Task: estimate the PBEsol ΔSCF on r2SCAN+rVV10 geometries result for a surface Zn atom (bonded to 3 O, and to N of the adsorbate; 1.0 Å below the adsorbate-free surface's top heavy atom) beside the adsorbed product of the step O-H* + Ta(NMe2)5 → O-Ta(NMe2)4* + HNMe2 on (0001)-oriented wurtzite-phase ZnO, surface-hydroxylated to 5.6 bridging OH groups/nm² (adsorbate coverage of 0.92 per nm²) (remark: its lab check passed, but had no case like this; the slab has an unscreened polarization field; the slab's own field lowers the top's lines by roughly 0.2 eV against the substrate's; its calibration, in a metal, may not carry over; the product may have lower forms).
Answer: Zn 2p3/2 core-level binding energy (CLBE, from the surface's pre-adsorption vacuum level, aligned to one measured peak) 1024.06 eV

Task: estimate the r2SCAN ΔSCF on r2SCAN+rVV10 geometries result for an F atom (bonded to Mo; F-Mo 1.84 Å) of intact adsorbed MoF6 on clean monoclinic HfO2(001) surface (adsorbate coverage of 0.95 per nm²) (remark: not checked against measurements; the surface is metastable, as it has a lower form; partly dissociated, with a bond stretched by over 18%; at best metastable, as a reacted form is lower; a bond of the surface opens).
Answer: initial-state term of ΔE_B(F 1s) relative to F attached to Mo in MoF6 gas -1.07 eV

Q: What does r2SCAN ΔSCF on r2SCAN+rVV10 geometries give for a Cl atom (bonded to Hf; Cl-Hf 2.31 Å) of intact adsorbed HfCl4 on bare β-Ga2O3(010) (coverage 0.73 per nm²) (remark: not checked against measurements; the surface is metastable, as it has a lower form; at best metastable, as a reacted form is lower; a bond of the surface opens)?
A: The E_B(Cl 2p3/2) − E_B(Cl 2p3/2, Cl bonded to Hf in HfCl4 gas) is -1.57 eV, the initial-state term of ΔE_B(Cl 2p3/2) relative to Cl attached to Hf in HfCl4 gas is -0.34 eV and the electronic relaxation part of the chlorine 2p3/2 XPS shift, referenced to Cl attached to Hf in HfCl4 vapour is -1.23 eV.

Task: estimate the r2SCAN with HSE06 band edges result for the Au interstitial (Au_i) in ordered Hf0.5Zr0.5O2 (Cmmm) (remark: a lower state may be missing; the carriers may be the host's own; such peaks were too low in GaN).
Answer: emission peak energy for radiative hole capture in charge state -1 2.01 eV

Task: estimate the HISS result for the oxygen vacancy near the interface of a HfO2/SiO2 bilayer on (001)-oriented Si0.75Ge0.25 strained to the lattice parameter of Si (at a depth of 1.3 Å in a-SiO2 from interface 1, its boundary with the upper Si0.75Ge0.25(001) surface) (remark: one site in one model; one charge is only metastable; the same calculation in HSE06 missed its lab check).
Answer: Fermi level position above the Si0.75Ge0.25 VBM where the stable charge state changes between +2 and 0 -0.37 eV and Fermi level position above the Si0.75Ge0.25 VBM where the stable charge state changes between +1 and 0 -0.97 eV

Q: What does ωB97M-V//ωB97X-D3(BJ) give for the gas-phase dissociation SeH(OSiMe3) → SeH + OSiMe3 (remark: not checked against measurements)?
A: The BDE at 0 K is 2.64 eV.

Task: estimate the r2SCAN ΔSCF on r2SCAN+rVV10 geometries result for a C atom (bonded to O and 2 C, and to O of the surface) of intact adsorbed hexafluoroacetylacetone (enol) on bare hexagonal La2O3(0001) surface (adsorbate coverage of 0.83 per nm²) (remark: not checked against measurements; a little less sure, as it converged slowly).
Answer: chemical shift in C 1s binding energy against C bonded to O and 2 C in gaseous 1,1,1,5,5,5-hexafluoro-2,4-pentanedione (bonds of 1.23, 1.43 and 1.54 Å to heavy atoms) -1.37 eV and final-state (screening) part of the C 1s shift (relative to C bonded to O and 2 C in gaseous Hhfac, 1.23, 1.43 and 1.54 Å from its heavy neighbours) -1.12 eV

Task: estimate the r2SCAN + Kubo-Greenwood on PBEsol geometries result for randomly distributed Sb_Ru substitutional defects in elemental ruthenium (P6_3/mmc) (c = 12.0/100 per lattice site, no phonons, direction-averaged).
Answer: ρ_0 93.9 uOhm cm and specific residual resistivity of the defects ρ_0/c 7.8 μΩ cm per % of sites

Task: estimate the r2SCAN+rVV10 result for Al0.75Sc0.25N, layered hexagonal, buckling suppressed by constraint, cation-site dopants Zn (8.33%) and Zr (8.33%) (0 GPa, Al28Sc12Zr4Zn4N48 quasirandom supercell, single configuration) (remark: not checked against measurements).
Answer: energy relative to the wurtzite-type (B4) structure 79.6 meV per formula unit

Q: What does PBEsol give for the band of the C-C stretch of CH bonded to two C and Hf (mixed with the rock of CH3 bonded to N; the lower in wavenumber of 2 such; one mode per cell) at the reacting site after the step HfCp(NMe2)3 → Hf(C5H5)(NMe2)2* + NMe2* on pristine Si(100) in the p(2×2) asymmetric-dimer structure (A_cell = 1.2 nm²) (remark: not checked against measurements; the product may have lower forms; rough, from few k-points)?
A: The integrated IR absorption intensity per cell, summed over both in-plane polarisations is 1.6 km/mol.

Q: What does HSE06 give for Hg on Ge's site in diamond-cubic Ge (Fd-3m) (at the measured lattice, charge 0, spin 1, about C3v symmetry, nucleus: Ge with 4 Ge at 2.43 to 2.46 Å, 3.99 Å from the atom with the most spin, mean of 3 alike) (remark: the ground state is unsure; probably depends on the cell's size; sensitive to the k-mesh)?
A: The spin density integrated over the atom's Voronoi cell is 0.016 electrons, the s-orbital spin population in the atom's PAW sphere is 0.001 electrons and the local p-channel spin population (PAW-sphere projection) is 0.011 electrons.

Task: estimate the r2SCAN result for GaN, layered hexagonal, buckling suppressed by constraint, cation-site dopants Zn (16.7%) and Si (16.7%) (ε_xx = ε_yy = 0% referred to the wurtzite phase's (0001) plane, one SQS realization, Ga32Zn8Si8N48) (remark: not checked against measurements).
Answer: cell length a 3.155 Å and c lattice parameter 5.127 Å

Task: estimate the r2SCAN+rVV10 result for AlN in the wurtzite structure with 25% Mg and 25% Hf cation substitution and sequential dopant filling of adjacent basal planes (Al24Mg12Hf12N48 periodic cell, no epitaxial constraint, relaxed lattice).
Answer: mean net Bader charge of Mg 1.69 e, mean net Bader charge of Hf 2.27 e, mean net Bader charge of Al 2.49 e and mean net Bader charge of N -2.23 e

Q: What does transition-state theory on HSE06-D3(BJ)//r2SCAN+rVV10 give for the ligand transfer F* + MoO2Cl2 → Cl* + MoO2FCl, which hands Cl to a top La atom (originally bonded to 9 F) on LaF3(0001) (1.33 nm² cell) (remark: r2SCAN+rVV10 missed its lab check on barriers; a higher saddle may lie on the way; a lower path may exist; the products lie above the transition state)?
A: The log10 of the rate constant (s⁻¹) from the adsorbed state at 150 °C is 10.0, the log10 of the rate constant (s⁻¹) from the adsorbed state at 250 °C is 10.5 and the log10 of the rate constant (s⁻¹) from the adsorbed state at 350 °C is 10.8.

Q: What does HSE06 give for a vacancy of Ge next to a vacancy of Ge in zinc-blende SiGe (F-43m) (an ordered alloy, net spin 1 μB at charge -1 and 0 μB at charge -2) (remark: the same atoms are lower as another defect; such values missed their lab check)?
A: The spectral width of the emission at T = 0 K (e⁻ capture, initial q = -1) is 0.15 eV and the 0 K emission peak width (FWHM) for capture of a VBM hole by the -2 charge state is 0.06 eV.

Task: estimate the HSE06 on r2SCAN geometries result for an O atom (bonded to 2 Ga and 1 Zn; 2.87 Å from the defect) at an O vacancy with one H 2.8 Å away (charge -1; as H on metal; the missing O was bonded to 2 Ga and 1 Zn; the metals nearest to the vacant site are Ga at 1.5 Å, Ga at 1.5 Å, Zn at 2.6 Å, Ga at 3.5 Å and Zn at 3.5 Å) in a-GaZnO (Ga:Zn = 2:1) (remark: such values missed their lab check; a learned potential made the glass; metals trap two of the electrons).
Answer: ¹⁷O quadrupole coupling constant (C_Q) 5.18 MHz

Task: estimate the result of a mean-field microkinetic model on optB88-vdW//rev-vdW-DF2 (worse than guessing on published processes) for thermal ALD of NiSi on Ni/Si-terminated NiSi(010) (axes b < a < c) from NiCp(NO), then SiH4 (doses: 10 Pa for 2 s then 100 Pa for 10 s, with 5 s purges) (remark: this model missed its lab check; growth from the precursor alone may be false; the model has no sink for the precursor's carbon, so any that stays limits growth; no growth of NiSi, with solid Si3N4 favoured; that may be false, as this functional puts deposition too far uphill).
Answer: net growth per cycle (GPC) of Ni at 100 °C 0.00 atoms/nm², net growth per cycle (GPC) of Si at 100 °C 0.00 atoms/nm², net growth per cycle (GPC) of Ni at 200 °C 0.00 atoms/nm², net growth per cycle (GPC) of Si at 200 °C 0.00 atoms/nm², net growth per cycle (GPC) of Ni at 300 °C 0.00 atoms/nm² and net growth per cycle (GPC) of Si at 300 °C 0.00 atoms/nm²

Q: What does r2SCAN give for a Ba-on-W substitution (Ba_W) in tungstia (P2_1/c)?
A: The Bader charge of the Ba atom in charge state 0 is 1.66 e, the Bader charge of the Ba atom in charge state -2 is 1.66 e and the Bader charge of the Ba atom in charge state -4 is 1.63 e.

Q: What does PBE0-D3(BJ)/SMD//B3LYP-D4 give for aqueous-phase Si–F scission of Si(OH)3-F by the OH⁻ ion (associative path, 1 extra explicit water, 1 M etchant) (remark: this method missed its lab check; with so few waters the separated reactants lie too high, so the etchant seems too reactive)?
A: The Gibbs free energy of the reactant complex relative to the separated reactants at 25 °C is -42.7 kJ/mol, the activation free energy ΔG‡ from the isolated reactants to TS1 at 25 °C (H transfer with formation of the Si-O bond) is 5.6 kJ/mol, the Gibbs free energy of the intermediate (adduct) relative to the separated reactants at 25 °C is -43.8 kJ/mol, the Gibbs free energy of TS2 (Si–F bond cleavage) relative to the separated reactants at 25 °C is -32.4 kJ/mol and the Gibbs free energy change from the separated reactants to the product complex at 25 °C is -57.7 kJ/mol.

Q: What does r2SCAN ΔSCF give for a Ti–F defect pair (Ti_Zr–F_O) in monoclinic zirconium(IV) oxide (charge +1, on the O site with 3 Zr at 2.05 to 2.16 Å, atom: F with 1 Ti at 2.14 Å, 2 Zr at 2.21 to 2.30 Å and 5 O at 2.48 to 2.75 Å, part of the defect) (remark: such values missed their lab check, which had only other elements)?
A: The F 1s core-level binding energy shift relative to substitutional F on the O site in charge state +1 is -0.48 eV, the initial-state term of ΔE_B(F 1s) (reference: F on the O site, defect charge +1) is -0.36 eV and the final-state contribution to the F 1s core-level shift relative to F on the O site in charge state +1 is -0.12 eV.

Task: estimate the optB88-vdW//rev-vdW-DF2 result for decomposition of adsorbed SiCl2CH2CHCH2 to adsorbed CH2CHCH2 and adsorbed SiCl2 on Co/Si-terminated CoSi2(110) (remark: not checked against measurements).
Answer: ΔE of reaction with adsorbates at infinite separation 0.71 eV

Task: estimate the PBEsol on HSE06 geometries result for a H–vacancy defect pair (H_i–V_In) in zinc-blende indium monophosphide (charge -1, spin 1/2, about Cs symmetry, nucleus: In with 4 P at 2.54 to 2.57 Å, 2.56 Å from the atom with the most spin, mean of 2 alike).
Answer: spin density integrated over the atom's Voronoi cell 0.007 electrons

Task: estimate the r2SCAN result for a Zn atom (with a share of the trapped electrons; neighbours O at 1.94 and 1.97 Å; nearest metal Zn at 2.37 Å; 2.89 Å from the defect) at interstitial H (charge -1; as a hydroxyl; nearest metals Ga at 2.4 Å, Zn at 2.4 Å, Zn at 2.5 Å, Zn at 2.6 Å and Zn at 2.7 Å) in amorphous Ga-Zn oxide (Ga:Zn = 1:2) (remark: such values missed their lab check; a learned potential made the glass; metals trap two of the electrons, and in HSE06 such forms are almost never as stable as charge +1).
Answer: ⁶⁷Zn C_Q 43.5 MHz and EFG asymmetry parameter η 0.45

Task: estimate the result of a collision-limit estimate on r2SCAN-D4//PBE0-D3(BJ) for the gas-phase reaction Cu(hfac)(PH3) → Cu(hfac) + PH3 (hfac: hexafluoroacetylacetonato) (remark: not checked against measurements).
Answer: upper bound on log10(k∞/s⁻¹) at 200 °C -2.2, upper bound on log10(k∞/s⁻¹) at 300 °C 1.2 and upper bound on log10(k∞/s⁻¹) at 400 °C 3.5

Task: estimate the rev-vdW-DF2 result for the elementary step Al(C2H5)3* → Al(C2H5)2* + C2H5* over the Al termination of Al3Ta(110) in the presence of preadsorbed tantalum (17.9 atoms/nm²) (lateral cell area: 1.4 nm²) (remark: this method missed its lab check on clean surfaces' barriers; an adsorbed state may be short-lived; it may split as it lands; no saddle, as the path falls straight to the products; the top lies below the separated reactants or products).
Answer: activation energy along the proposed path, from the adsorbed reactant -0.02 eV

Task: estimate the LC-ωPBE-D3(BJ)/SMD//B3LYP-D4 result for Si–Ge bond cleavage in SiF3-Ge(SiH3)3 (a cluster model of SiGe) by HF2⁻ in aqueous solution (3 additional explicit water molecules, 1 M etchant, associative mechanism) (remark: this method missed its lab check).
Answer: ΔG of the first intermediate (adduct) vs. separated reactants at 25 °C -14.5 kJ/mol, G(TS2) − G(separated reactants) for the Si–F bond-forming and H-transfer step at 25 °C 12.1 kJ/mol, G(INT2, adduct) − G(separated reactants) at 25 °C -7.4 kJ/mol, ΔG‡ for Si-Ge bond cleavage via TS3 measured from the separated reactants at 25 °C 22.5 kJ/mol, free-energy change for forming the third intermediate (cleaved bond, new group at the reaction centre) from the separated reactants at 25 °C 0.9 kJ/mol and ΔG(TS4) vs. separated reactants (H transfer, 25 °C) -3.2 kJ/mol

Task: estimate the ωB97X-D3(BJ) result for gaseous LaPhCl2 (name: dichloro(phenyl)lanthanum).
Answer: zero-point vibrational energy (ZPVE) 2.496 eV

Q: What does r2SCAN give for Ga substituting for Hf near the a-HfO2/a-InGaZnO4 interface (5.9 Å from interface 2 in a-HfO2, coordinated by 7 O) (remark: one site in one model; shallow levels aren't counted)?
A: The equilibrium trap charge state with E_F at E_v of a-InGaZnO4 is 1 e and the thermodynamically stable charge state for E_F at the a-InGaZnO4 CBM is -1 e.

Q: What does rev-vdW-DF2 give for the band of the Si-O stretch of OH bonded to Hf and Si (one mode per cell) at the reacting site after the step Hf-O-H* + Ti(OMe)4 → Hf-O-Ti(OMe)3* + MeOH (earlier: HfCl4 binds at O-H and loses Cl as HCl, then H2O replaces the grafted group's Cl with OH, releasing HCl (three times)) on low-cristobalite SiO2(101) (single-silanol coverage: 4.9 nm⁻²) (A_cell = 1.6 nm²) (remark: the product may have lower forms)?
A: The average length of the bonds undergoing the stretching vibration is 1.680 Å.

Task: estimate the r2SCAN with semicore states result for an O atom (bonded to 2 In and 1 Ga at 1.85 to 2.10 Å) in a-InGaO (In:Ga = 1:1) (melt-quench model no. 7, without defects) (remark: such values missed their lab check; a learned potential made the glass).
Answer: ¹⁷O quadrupole coupling constant (C_Q) 4.06 MHz

Task: estimate the r2SCAN+rVV10 result for interstitial Cr in γ-InSe (R3m).
Answer: shortest Cr–Se bond length, q = +2 2.66 Å and shortest Cr–Se bond length, q = +1 2.71 Å

Task: estimate the optB88-vdW//rev-vdW-DF2 result for the reaction CH3OH* → CH3O* + H* on Al-terminated D023-ZrAl3(110) (remark: not checked against measurements).
Answer: ΔE of reaction with adsorbates at infinite separation -1.38 eV